formula & symmetry & case & method & remark & result \\
\hline
CsTiO$_{6}$I & C2, #5 & - & DFT-LDA & doubtful & hole conductivity effective mass (directional harmonic mean) 2.482 m0 \\
ScIn3GaN5 & R3m & - & B1WC & - & calculated maximum gap around the Fermi energy 1.457 eV; calculated highest occupied to lowest unoccupied eigenvalue gap 1.457 eV \\
InGa$_{3}$Al$_{3}$N$_{7}$ & R3m, #160 & neutral nitrogen-site vacancy (site 4 of 7), cell size N$_{atoms}$ = 42 & DFT (r2SCAN) & - & mean radial shift ⟨Δr⟩ of the defect's first neighbours (negative if inward) 0.049 angstrom; largest displacement magnitude among host-lattice atoms 0.141 angstrom \\
Mg$_{3}$ScZn$_{8}$ & P3m1, #156 & neutral scandium antisite on the zinc site (site 4 of 4), cell size N$_{atoms}$ = 36 & BEEF-vdW & - & density of states within about 0.4 eV of the Fermi energy 0.399 states/eV per atom \\
MgV2O4 & I41/amd & Cr substituting for V, 1 in 8 & DFT (r2SCAN) & doubtful: the reference from which the result counts may be unsound & atomic volume change ΔΩ/Ω$_{0}$ 0.441 % \\
MgI2 & R-3m & sheet, 1 layer & MS1 & - & electron affinity 2.4 eV \\
CsYHgSe3 & Cmcm & (110) surface, 12.2 Å film & hybrid DFT (HSE06) & - & IP 5.6 eV \\
K2Na2OBr2 & I4/mmm & - & MACE-MPA-0 (machine-learned potential) & - & formation enthalpy -1.5 eV atom⁻¹ \\
Pt$_{2}$Ni$_{2}$Cu$_{2}$Al$_{9}$ & P-3m1, #164 & substitutional tin on the aluminum site (next to 6 Ni), 1 in every 27 substituted & DFT (PBEsol) & - & density of states within about 0.4 eV of the Fermi energy 0.215 states/eV per atom \\
ScIn$_{2}$S$_{4}$ & Imma, #74 & neutral native scandium interstitial, 28-atom simulation cell, with respect to the elemental phases & DFT (r2SCAN) & - & ΔE$_{f}$ -2.5 eV \\
AlSiO$_{3}$ & - & (10-10) slab, ~8 Å thick, indexed on the ordered crystal's axes, outermost O replaced by Se & N12-SX & - & IP 5.4 eV \\
Nb4Co3Ni3Al2 & Pm & - & DFT (r2SCAN) & - & bulk modulus K 213 GPa \\
B$_{2}$PSb & R3m, #160 & substitutional germanium on the phosphorus site (site 2 of 2), 1 in every 18 substituted & hybrid DFT (HSE06) & doubtful: it includes the strain energy of another functional's geometry & substitutional energy 1.1 eV \\
LiAgHgBr$_{4}$ & I-4, #82 & - & DFT (r2SCAN) & - & bulk modulus K 14 GPa \\
KTlCdSnTe$_{4}$ & I222, #23 & - & DFT (PBEsol) & - & lowest zone-centre optic mode frequency (negative when imaginary) 24.12 1/cm \\
Ta$_{2}$TiC$_{2}$Si & I4mm, #107 & neutral silicon-site vacancy, cell size N$_{atoms}$ = 30 & DFT (r2SCAN) & - & mean radial shift ⟨Δr⟩ of the defect's first neighbours (negative if inward) -0.014 angstrom; largest displacement magnitude among host-lattice atoms 0.107 angstrom \\
Y$_{8}$Si$_{5}$As & I-4, #82 & neutral silicon-site vacancy (site 2 of 2), 28-atom simulation cell, with respect to the elemental phases & hybrid DFT (HSE06) & doubtful: it includes the strain energy of another functional's geometry & ΔE$_{f}$ 2.8 eV \\
TiNi$_{2}$Sn & Fm-3m, #225 & substitutional antimony on the tin site, 1 in every 8 substituted & DFT (r2SCAN) & - & substitutional energy 0.2 eV \\
YBiS & P4/nmm, #129 & - & DFT (PBEsol) & - & cell volume per atom 25 Å³/atom \\
MgNb2S4 & Pnnm & - & MACE-MPA-0 (machine-learned potential) & - & lowest zone-centre optic mode frequency (negative when imaginary) 58.19 1/cm \\
Sr$_{2}$Si$_{2}$S$_{5}$O & I4/mmm, #139 & - & DFT (r2SCAN) & - & formation enthalpy -1.3 eV atom⁻¹ \\
Hf$_{2}$Te$_{3}$ & R-3, #148 & substitutional phosphorus on the tellurium site, 1 in every 18 substituted & HSEsol & - & density of states within about 0.4 eV of the Fermi energy 0.354 states/eV per atom \\
Li2In2STe3 & C2 & neutral Te vacancy (site 2 of 2), 32-atom cell, from the pure elements & r2SCAN+D3(BJ) & doubtful: it includes the strain energy of another functional's geometry & ΔE$_{f}$ 2.2 eV \\
TiMoCo$_{6}$ & P4/mmm, #123 & neutral molybdenum antisite on the titanium site, cell size N$_{atoms}$ = 32 & DFT (PBEsol) & - & mean radial shift ⟨Δr⟩ of the defect's first neighbours (negative if inward) -0.013 angstrom; largest displacement magnitude among host-lattice atoms 0.018 angstrom \\